Simulation summary

When a (110) surface slab of SnPd2Ti (about 9 Å thick, with iron in place of the outermost palladium) is calculated with DFT (r2SCAN) (remark: doubtful), the electronic DOS in a window of about ±0.2 eV centered on the Fermi energy is 0.615 states/eV per atom, the spin polarization ratio near the Fermi energy is -13.32 % and the maximum atom-resolved spin moment is 2.894 μ_B.
We ran DFT (PBEsol) on the (110) surface of NiNb [P4/mmm, #123] (d_slab = 13.4 Å) and found that its electronic DOS in a window of about ±0.2 eV centered on the Fermi energy is 0.999 states/eV per atom.
We ran hybrid DFT (HSE06) on In2AgAu2 [Pmmn, #59] and found that its electronic DOS in a window of about ±0.2 eV centered on the Fermi energy is 0.283 states/eV per atom.
We ran hybrid DFT (HSE06) on the (001) surface of W3GaAl3Ge2 [C2] (6.7 Å film) and found that its electronic DOS in a window of about ±0.2 eV centered on the Fermi energy is 0.404 states/eV per atom.
We ran HISS on the (001) surface of AlAu2Pd2 [I4/mmm, #139] (d_slab = 9.0 Å) and found that its electronic DOS in a window of about ±0.2 eV centered on the Fermi energy is 0.226 states/eV per atom.
When the (010) surface of Ca6Pt5Ag [Cmmm] (14.6 Å film) is calculated with DFT (r2SCAN), the electronic DOS in a window of about ±0.2 eV centered on the Fermi energy is 0.178 states/eV per atom.
We ran DFT (LDA) on the (001) surface of AuY2 [Pnma, #62] (d_slab = 13.3 Å) and found that its electronic DOS in a window of about ±0.2 eV centered on the Fermi energy is 1.107 states/eV per atom.
When the (11-20) surface of ZrIrAs [P-6m2] (4.3 Å film) is calculated with DFT (r2SCAN), the electronic DOS in a window of about ±0.2 eV centered on the Fermi energy is 0.588 states/eV per atom.
When a (100) surface slab of V3C (about 8 Å thick, with niobium in place of the outermost vanadium) is calculated with GAM, the electronic DOS in a window of about ±0.2 eV centered on the Fermi energy is 0.783 states/eV per atom.
We ran DFT (PBEsol) on the (110) surface of PtIr4V5 [P4/mmm, #123] (d_slab = 7.7 Å) and found that its electronic DOS in a window of about ±0.2 eV centered on the Fermi energy is 1.287 states/eV per atom.
We ran DFT (r2SCAN) on the (110) surface of HfNbMn2 [Fm-3m] (4.3 Å film) and found that its electronic DOS in a window of about ±0.2 eV centered on the Fermi energy is 0.854 states/eV per atom, its spin polarization ratio near the Fermi energy is -14.49 % and its maximum atom-resolved spin moment is 2.760 μ_B.
When the (110) surface of platinum monosilicide (PtSi) [I4/mcm, #140] (d_slab = 11.6 Å) is calculated with DFT (PBEsol), the electronic DOS in a window of about ±0.2 eV centered on the Fermi energy is 0.258 states/eV per atom.